First-principles data

SiN(C(CH3)(NCH(CH3)2))(CH(CH3)2) on the silicon-terminated face of (111)-oriented CoSi2 was studied in rev-vdW-DF2 (remark: this method missed its lab check), where its ΔEf [CH4(g)/NH3(g)/SiH4(g)/H2(g) reference] equals 4.46 eV.

Ta/Cu(111) interface with fcc Cu and a thin melt-quenched Ta layer (26×10¹⁴ atoms/cm² in the layer, 2-sample average, 89 Å² lateral cell) was studied in DFT (r2SCAN) (remark: a learned potential made the layer), where its mean Cu-Ta bond length at the interface with the substrate, added-atom bonds only equals 2.84 angstrom.